AlN(10-10), with one NH2 on each top Al and one H on each top N, band of the Al-N stretch of NH2 bonded to Al (one mode per cell) at the reacting site after the step N-H* + Hf(NEtMe)4 → N-Hf(NEtMe)3* + HNEtMe, 0.9 nm² cell by PBEsol (remark: the product may have lower forms) → harmonic vibrational frequency 700 cm^-1
F-covered α-cristobalite SiO2(101) (F coverage = 4.9 nm⁻²), N atom (bonded to 2 H and N, and to Si of the surface) of intact adsorbed N2H4, coverage 0.61 per nm² by HSE06 ΔSCF on r2SCAN+rVV10 geometries (remark: not checked against measurements) → N 1s binding energy shift relative to N bonded to 2 H and N in gas-phase N2H4 2.07 eV
the reaction Cu(P(CH3)3)(acac)* → Cu(P(CH3)3)* + acac* on Al/Cu-terminated θ-CuAl2(101), acac: acetylacetonate by harmonic transition-state theory on r2SCAN+rVV10//rev-vdW-DF2 (remark: the same calculation in rev-vdW-DF2 missed its lab check on barriers; no saddle, as the path falls straight to the products) → log10 of the forward rate constant in s⁻¹ at 200 °C 12.6, log10 of the forward rate constant in s⁻¹ at 300 °C 12.5, log10 of the forward rate constant in s⁻¹ at 400 °C 12.4, log10 of the site-normalized backward rate constant in s⁻¹ at unit coverages, 300 °C 1.6, log10 of the reactive sticking coefficient at 300 °C 0.0
Ir(111)-(2×2) with 0.25 ML of O in fcc sites, surface Ir atom (bonded to 9 Ir, and to S of the adsorbate; 1.0 Å below the adsorbate-free surface's top heavy atom) beside intact adsorbed SOCl2, coverage 0.98 per nm² by r2SCAN+rVV10 (remark: at best metastable, as a reacted form is lower) → shortest Ir–Ir bond 2.73 Å, length of the longest iridium–iridium bond 2.86 Å, interatomic distance of the Ir-S bond (substrate to adsorbate) 2.18 Å
nitrogen on the oxygen site near the interface of a-Al2O3 on a-InGaZn4O7, 5.2 Å into the amorphous Al2O3 from interface 1, at a site bonded to 3 Al by TASK (remark: one site in one model; shallow levels aren't counted) → stable defect charge at E_F − E_V = 0, with E_V that of a-InGaZn4O7 1 e, q at E_F = E_CBM of amorphous InGaZn4O7 -1 e
monoclinic HfO2(-111) after fluorination to a coverage of 18.3 F/nm², one impact of a neutral 25 eV Xe atom, incident along the normal, on a line that passes 1.14 Å from F 1.0 Å above the top and 1.30 Å from Hf 0.5 Å below the top, slab at 0 K, depths below the host's highest atom, negative above it by r2SCAN molecular dynamics (remark: the total energy wasn't well conserved; one trajectory, not a mean) → slab kinetic energy at 345.1 fs 5.73 eV
non-centrosymmetric orthorhombic Pca21 ZrO2 with Se on 1.56% of the anion positions, stress-free, Zr32O63Se cell, uniform polarization reversal through the tetragonal structure by PBEsol (remark: the same calculation in r2SCAN+rVV10 missed its lab check; the tetragonal structure is distorted; real films switch at far lower fields) → intrinsic coercive field for forward switching, from the steepest slope of the energy path 14.2 MV/cm, intrinsic switching field from the maximum slope of the energy path, backward 20.1 MV/cm
intermediate species in the vapor-phase ligand exchange of WOF4 with Al(C2H5)3 producing WO(C2H5)F3 and Al(C2H5)2F, singlet, with both the old and the new bonds by ωB97X-D3(BJ) (ωB97X-V for some structures) → ΔS(298 K, 1 bar) relative to separated reactants -181.3 J/(mol K)